- tetragonal Hf3FePt12 [P4/mmm, tetragonal]: GGA-PBEsol average DOS within approximately ±0.4 eV of the Fermi level 0.504 states/eV per atom, degree of spin polarisation around E_F -29.24 %, largest atomic spin magnetic moment 3.472 μB
- orthorhombic Y3GaSi3 [Imm2, orthorhombic]: HSE06 average DOS within approximately ±0.4 eV of the Fermi level 0.351 states/eV per atom
- tetragonal Ca5Mg4Al [P4/mmm, tetragonal], neutral antisite Ca on the Al sublattice, 40-atom cell: LDA average DOS within approximately ±0.4 eV of the Fermi level 0.748 states/eV per atom
- TiCoSi [P-62m]: GGA-PBEsol (remark: doubtful: the average over energy may be far from the value at the Fermi level itself, and can even change the other way) average DOS within approximately ±0.4 eV of the Fermi level 0.714 states/eV per atom
- tetragonal Ba2Ag3ZnAl4 [P-4m2, tetragonal], neutral vacant Al site (site 1 of 3), 30-atom cell: r²SCAN average DOS within approximately ±0.4 eV of the Fermi level 0.566 states/eV per atom
- tetragonal Sr2PtNi3Ge4 [P-4m2, tetragonal]: r²SCAN average DOS within approximately ±0.4 eV of the Fermi level 0.549 states/eV per atom
- SrYGa4 [I-4m2], Ba substituting for Sr, 1 in 5: HSE06 average DOS within approximately ±0.4 eV of the Fermi level 0.454 states/eV per atom
- orthorhombic Ca2Rh3CuSb4 [C222, orthorhombic], Hf replacing Ca, 1 in 6: v2-sregTM average DOS within approximately ±0.4 eV of the Fermi level 0.517 states/eV per atom
- Mg2Ti3AlS8 [R-3m], neutral Al-on-Ti antisite, 28-atom cell: OFR2 average DOS within approximately ±0.4 eV of the Fermi level 0.376 states/eV per atom, degree of spin polarisation around E_F 88.09 %, total spin magnetic moment of the cell 5 μB, largest atomic spin magnetic moment 0.842 μB
- trigonal VTiTaC3 [P3m1, trigonal], neutral O in an interstitial position, 24-atom cell: GGA-PBEsol average DOS within approximately ±0.4 eV of the Fermi level 0.316 states/eV per atom
- Ba2Pt6AlP [R-3m], neutral Al-on-Pt antisite, 30-atom cell: HSE06 average DOS within approximately ±0.4 eV of the Fermi level 0.280 states/eV per atom
- La4Ge3 [I-43d], Si substituting for Ge, 1 in 12: optB88-vdW average DOS within approximately ±0.4 eV of the Fermi level 0.564 states/eV per atom